Computed values

PBEsol predicts that Pt3Te2 in R32, no. 155 has a cell volume per atom of 21 Å3/atom.
HSE06 predicts that neutral antisite strontium on the gallium sublattice in Sr3GaO in Pm-3m, no. 221 (40-atom cell, from the pure elements) (remark: doubtful: it includes the strain energy of another functional's geometry) has a defect formation energy of 2.7 eV.
r²SCAN+D3(BJ) gives Sn4PtS10 in C2/m an average layer spacing d_avg of 5.837 Å.
MVS predicts that the (100) facet of PtCu3 in I4/mmm, no. 139 (3.7 Å film) has a density of states N(E) averaged over approximately EF ± 0.2 eV of 0.408 states/eV per atom.
r²SCAN+rVV10 predicts that a free-standing 2D crystal of BaBi2O4 in R-3m, no. 166 (3 layers) has a harmonic average of the effective mass of holes over crystal directions of 0.804 m₀.
rev-vdW-DF2 predicts that substitutional gallium on the silicon site (site 3 of 8) in 24R-SiC (12.5% Ga) has a calculated HOMO-LUMO gap of 0.000 eV.
DD-r²SCANH predicts that Rb2ZrClBr5 in I4mm, no. 107 has a calculated widest band gap in the vicinity of the Fermi level of 5.318 eV and a calculated HOMO-LUMO gap of 5.318 eV.
PBEsol predicts that MgHg4SeTe4 in Imm2, no. 44 has a B0 of 42 GPa.
SevenNet-l3i5 (machine-learned potential) predicts that a neutral missing iron atom (site 2 of 4) in Fe7Ni in R-3m, no. 166 (32-atom cell, Fe-rich) has a defect formation energy of 1.4 eV.
PBEsol gives the (101) surface of rutile MoO2 in P42/mnm (7.8 Å film) (remark: doubtful: differences from other cells or methods may come from unequal k-meshes, smearings or other settings) a largest local magnetic moment (spin contribution) of 0.000 μ_B.
r²SCAN predicts that the (110) surface of Ti3Zn2Ga in P4/mmm (4.0 Å film) has a density of states N(E) averaged over approximately EF ± 0.2 eV of 1.631 states/eV per atom.
rMS-RPBEl predicts that substitutional iridium on the zirconium site (6-fold site) in hexagonal ZrO in P-62m, no. 189 (1 in 27) has a density of states N(E) averaged over approximately EF ± 0.4 eV of 0.141 states/eV per atom.
HSE06 gives Ba2SrInO in P4/mmm, no. 123 a density of states N(E) averaged over approximately EF ± 0.4 eV of 0.506 states/eV per atom.
r²SCAN+rVV10 predicts that substitutional iridium on the titanium site in 1T-TiSe2 (1 in 9) has a substitution energy of 3.1 eV.
r²SCAN predicts that Mg4PtPdGe2 in P-6m2, no. 187 has a cell volume per atom of 18 Å3/atom.
PBEsol gives substitutional antimony on the silver site in Zr2AgSe4 in I4_1/amd, no. 141 (1 in 4) a substitution energy of 2.0 eV.